Simulation summary

ZnAl₂Rh₂O₇ (R3m) / r²SCAN / theoretical density 5.95 g/cm³ / energy relative to the most stable decomposition products 56 meV/atom / cohesive energy per atom 5.29 eV/atom
ThUAl₆ (Fm3̄m) / GGA-PBE / theoretical density 6.36 g/cm³ / energy relative to the most stable decomposition products 60 meV/atom / cohesive energy per atom 4.36 eV/atom / Fermi-level density of states 0.78 per eV per atom
BaLa2BeO5 (I4/mcm) / r²SCAN / theoretical density 6.63 g/cm³ / energy relative to the most stable decomposition products 45 meV/atom / cohesive energy per atom 6.43 eV/atom
CaV₂O₆ (C2/m) / r²SCAN / theoretical density 3.10 g/cm³ / energy relative to the most stable decomposition products -15 meV/atom / cohesive energy per atom 5.98 eV/atom
ThCr₂Si₂ (I4/mmm) / GGA-PBE / theoretical density 7.47 g/cm³ / energy relative to the most stable decomposition products 20 meV/atom / cohesive energy per atom 5.20 eV/atom / Fermi-level density of states 0.64 per eV per atom [measured: density = 7.53 g/cm³ (ThCr2Si2 type, X-ray density, X-ray diffraction)]
Ti3As4Se2S4 (P-3m1) / r²SCAN / theoretical density 3.99 g/cm³ / energy relative to the most stable decomposition products 5 meV/atom / cohesive energy per atom 4.25 eV/atom / Fermi-level density of states 0.15 per eV per atom
Hg₂BeF₆ (I4̄2m) / r²SCAN+rVV10 / theoretical density 7.32 g/cm³ / cohesive energy per atom 3.35 eV/atom
InSbO₄ (P2/c) / r²SCAN+rVV10 / theoretical density 6.95 g/cm³ / cohesive energy per atom 4.59 eV/atom [measured: InSbO4 (tetragonal, P42/mnm): density = 6.89 g/cm³ (calculated from lattice parameters)]